Ti2CN (space group I41/amd, No. 141), Ag(C) defect, ordered alloy / r2SCAN meta-GGA / net Bader charge of silver -0.69 e / local magnetic moment on Ag 0.0 μB / defect relaxation volume 14.5 Å^3 / nearest Ag–Ti separation 2.39 angstrom / nearest Ag–C separation 3.02 angstrom / nearest Ag–N separation 3.03 angstrom
tantalum hemicarbide (space group P-3m1, No. 164), Ag(i) defect / r2SCAN meta-GGA / net Bader charge of silver -1.45 e / local magnetic moment on Ag 0.0 μB / defect relaxation volume 24.2 Å^3 / nearest Ag–Ta separation 2.43 angstrom / nearest Ag–C separation 2.55 angstrom